{"formula": "α-cristobalite SiO2(101) slab with single (Q3) silanols at a coverage of 4.9 nm⁻²", "case": "surface O atom (bonded to Si, and to Zr of the adsorbate; 0.4 Å below the adsorbate-free surface's top heavy atom) beside the adsorbed product of the step O-Zr(NMe2)3* + H → O-Zr(NMe2)2(NMeCH2)* + H2 (earlier: Zr(NMe2)4 binds at O-H and loses NMe2 as HNMe2), θ = 0.61 nm⁻²", "xc": "r2SCAN+rVV10", "remark": "the product may have lower forms", "interatomic distance between bonded O and Si atoms [Å]": 1.59, "oxygen–zirconium bond distance to the adsorbate [Å]": 2.01}